Calculated properties

We ran r2SCAN+rVV10 on Mn3MoAs3 in Cm and found that its V/N is 16.6 Å^3/atom.
When NaF (Fm-3m) is measured, the band gap is 11.5 eV and the density is 2.8 g/cm³ (villiaumite). We ran r2SCAN0 on villiaumite (NaF) and found that its calculated minimum vertical gap between the valence and conduction bands is 10.04 eV, its mass density is 2.93 g/cm³ and its energy above the convex hull of competing phases is -662 meV per atom.
When BeSr2Si2O7 in P-42_1m is calculated with r2SCAN, the net spin moment is 0.00 μB/atom.
When Bi2Ga2CdSe in P6_3mc is calculated with r2SCAN+rVV10, the heat of formation is -0.22 eV per atom.